DFT results

Calculations on antipolar Pbca-Hf₀.₅Zr₀.₅O₂ with 6.25% of the host cations replaced by scandium and 1.56% of the oxygen sites left vacant to compensate (no applied stress, one SQS realization with cell contents Hf₁₅Zr₁₅Sc₂O₆₃) with r2SCAN+rVV10 yield a mean atomic charge of Sc from Bader analysis of 2.11 e, a mean atomic charge of Hf from Bader analysis of 2.73 e, a mean atomic charge of Zr from Bader analysis of 2.69 e and a mean atomic charge of O from Bader analysis of -1.36 e.

With r2SCAN+rVV10, we obtain for HfO₂ (polar orthorhombic Pca2₁) doped with Sc on 12.5% of the cation sublattice and charge-balanced by vacancies on 3.12% of O sites (no applied stress, one SQS realization with cell contents Hf₂₈Sc₄O₆₂) a mean atomic charge of Sc from Bader analysis of 2.12 e, a mean atomic charge of Hf from Bader analysis of 2.72 e and a mean atomic charge of O from Bader analysis of -1.37 e.

With r2SCAN+rVV10, we obtain for polar o-ZrO₂ co-doped on the cation sublattice with Sc (6.25%) and Ta (6.25%) (no applied stress, one SQS realization with cell contents Zr₂₈Sc₂Ta₂O₆₄) a mean atomic charge of Sc from Bader analysis of 2.13 e, a mean atomic charge of Zr from Bader analysis of 2.69 e, a mean atomic charge of Ta from Bader analysis of 3.04 e and a mean atomic charge of O from Bader analysis of -1.34 e.

With r2SCAN+rVV10, we obtain for tetragonal P42/nmc HfO₂ with Sc substituting 6.25% of the cation sites and charge-compensating vacancies on 1.56% of the O sites (+1% biaxial strain relative to the polar phase's (111) plane, lowest-energy orientation for this phase, one Hf₃₀Sc₂O₆₃ SQS cell) (remark: the tetragonal cell is distorted, and is tetragonal only on average) a mean atomic charge of Sc from Bader analysis of 2.11 e, a mean atomic charge of Hf from Bader analysis of 2.73 e and a mean atomic charge of O from Bader analysis of -1.37 e.

With r2SCAN+rVV10, we obtain for tetragonal (P42/nmc) Hf0.5Zr0.5O2 with Sc on 6.25% of the cation sites and compensating vacancies on 1.56% of the O sites (clamped to the polar phase's (111) plane at +3% biaxial strain, in its own lowest orientation, one quasi-random Hf15Zr15Sc2O63 cell) (remark: the tetragonal cell is distorted, and is tetragonal only on average) a mean atomic charge of Sc from Bader analysis of 2.12 e, a mean atomic charge of Hf from Bader analysis of 2.73 e, a mean atomic charge of Zr from Bader analysis of 2.69 e and a mean atomic charge of O from Bader analysis of -1.36 e.

Calculations on polar orthorhombic (Pca21) HfO2 with Sc on 12.5% of the cation sites and compensating vacancies on 3.12% of the O sites ((111) film at 0% biaxial strain, one quasi-random Hf28Sc4O62 cell) with r2SCAN+rVV10 yield a mean atomic charge of Sc from Bader analysis of 2.12 e, a mean atomic charge of Hf from Bader analysis of 2.72 e and a mean atomic charge of O from Bader analysis of -1.37 e.

With r2SCAN+rVV10, we obtain for zinc blende Al₀.₆₇Sc₀.₃₃N doped with Ge on 18.8% of cation sites, charge-compensated by cation vacancies on 6.25% of cation sites (no applied stress, one SQS realization with cell contents Al₂₀Sc₁₆Ge₉N₄₈) a mean atomic charge of Sc from Bader analysis of 1.88 e, a mean atomic charge of Al from Bader analysis of 2.49 e, a mean atomic charge of Ge from Bader analysis of 2.00 e and a mean atomic charge of N from Bader analysis of -2.04 e.

Calculations on cation–anion codoped Pca2₁ ZrO₂ (Sc on 12.5% of cation sites, F on 6.25% of anion sites) (no applied stress, one SQS realization with cell contents Zr₂₈Sc₄O₆₀F₄) with r2SCAN+rVV10 yield a mean atomic charge of Sc from Bader analysis of 2.14 e, a mean atomic charge of Zr from Bader analysis of 2.69 e, a mean atomic charge of O from Bader analysis of -1.34 e and a mean atomic charge of F from Bader analysis of -0.82 e.

Calculations on polar orthorhombic (Pca21) Hf0.5Zr0.5O2 with Sc on 12.5% of the cation sites and compensating vacancies on 3.12% of the O sites ((001) film at 0% biaxial strain, one quasi-random Hf14Zr14Sc4O62 cell) with r2SCAN+rVV10 yield a mean atomic charge of Sc from Bader analysis of 2.12 e, a mean atomic charge of Hf from Bader analysis of 2.72 e, a mean atomic charge of Zr from Bader analysis of 2.68 e and a mean atomic charge of O from Bader analysis of -1.36 e.

Calculations on tetragonal (P42/nmc) ZrO2 with Sc on 3.12% of the cation sites and F on 1.56% of the anion sites (stress-free, one quasi-random Zr31ScO63F cell) with r2SCAN+rVV10 yield a mean atomic charge of Sc from Bader analysis of 2.14 e, a mean atomic charge of Zr from Bader analysis of 2.70 e, a mean atomic charge of O from Bader analysis of -1.35 e and a mean atomic charge of F from Bader analysis of -0.82 e.

With r2SCAN+rVV10, we obtain for polar o-phase ZrO₂ (Pca2_1) doped with Sc on 6.25% of cation sites, with 1.56% of the O sites vacant for charge compensation and a further 1.56% vacant uncompensated (no applied stress, one SQS realization with cell contents Zr₃₀Sc₂O₆₂) a mean atomic charge of Sc from Bader analysis of 2.11 e, a mean atomic charge of Zr from Bader analysis of 2.65 e and a mean atomic charge of O from Bader analysis of -1.35 e.

With r2SCAN+rVV10, we obtain for Hf₀.₂₅Zr₀.₇₅O₂ (polar orthorhombic Pca2₁) doped with Sc on 6.25% of the cation sublattice and charge-balanced by vacancies on 1.56% of O sites (no applied stress, one SQS realization with cell contents Zr₂₃Hf₇Sc₂O₆₃) a mean atomic charge of Sc from Bader analysis of 2.12 e, a mean atomic charge of Zr from Bader analysis of 2.69 e, a mean atomic charge of Hf from Bader analysis of 2.72 e and a mean atomic charge of O from Bader analysis of -1.35 e.

Calculations on non-polar orthorhombic (Pbcn) HfO2 with Sc on 3.12% of the cation sites and F on 1.56% of the anion sites (stress-free, one quasi-random Hf31ScO63F cell) with r2SCAN+rVV10 yield a mean atomic charge of Sc from Bader analysis of 2.15 e, a mean atomic charge of Hf from Bader analysis of 2.74 e, a mean atomic charge of O from Bader analysis of -1.37 e and a mean atomic charge of F from Bader analysis of -0.82 e.

With r2SCAN+rVV10, we obtain for antipolar Pbca-ZrO₂ with 6.25% of the host cations replaced by scandium and 1.56% of the oxygen sites left vacant to compensate (+3% biaxial strain relative to the polar phase's (001) plane, lowest-energy orientation for this phase, one Zr₃₀Sc₂O₆₃ SQS cell) a mean atomic charge of Sc from Bader analysis of 2.12 e, a mean atomic charge of Zr from Bader analysis of 2.69 e and a mean atomic charge of O from Bader analysis of -1.35 e.

Calculations on ZrO₂ (polar orthorhombic Pca2₁) doped with Sc on 12.5% of the cation sublattice and charge-balanced by vacancies on 3.12% of O sites (no applied stress, one SQS realization with cell contents Zr₂₈Sc₄O₆₂) with r2SCAN+rVV10 (remark: the polar phase is strongly distorted) yield a mean atomic charge of Sc from Bader analysis of 2.12 e, a mean atomic charge of Zr from Bader analysis of 2.68 e and a mean atomic charge of O from Bader analysis of -1.35 e.

With r2SCAN+rVV10, we obtain for (Sc, Ta)-codoped t-HfO₂ (P42/nmc) with dopants on 12.5% and 12.5% of cation sites, respectively (no applied stress, one SQS realization with cell contents Hf₂₄Sc₄Ta₄O₆₄) (remark: the tetragonal cell is distorted, and is tetragonal only on average) a mean atomic charge of Sc from Bader analysis of 2.13 e, a mean atomic charge of Hf from Bader analysis of 2.74 e, a mean atomic charge of Ta from Bader analysis of 3.03 e and a mean atomic charge of O from Bader analysis of -1.35 e.

With r2SCAN+rVV10, we obtain for orthorhombic Hf₀.₅Zr₀.₅O₂ (Pbcn, nonpolar) doped with 6.25 cation% Sc and 3.12 anion% F (no applied stress, one SQS realization with cell contents Hf₁₅Zr₁₅Sc₂O₆₂F₂) a mean atomic charge of Sc from Bader analysis of 2.15 e, a mean atomic charge of Hf from Bader analysis of 2.74 e, a mean atomic charge of Zr from Bader analysis of 2.70 e, a mean atomic charge of O from Bader analysis of -1.36 e and a mean atomic charge of F from Bader analysis of -0.82 e.

With r2SCAN+rVV10, we obtain for scandium and niobium co-doped ZrO₂, monoclinic P21/c polymorph, 3.12% and 3.12% of cation sites respectively (no applied stress, one SQS realization with cell contents Zr₃₀ScNbO₆₄) a mean atomic charge of Sc from Bader analysis of 2.13 e, a mean atomic charge of Zr from Bader analysis of 2.68 e, a mean atomic charge of Nb from Bader analysis of 2.88 e and a mean atomic charge of O from Bader analysis of -1.34 e.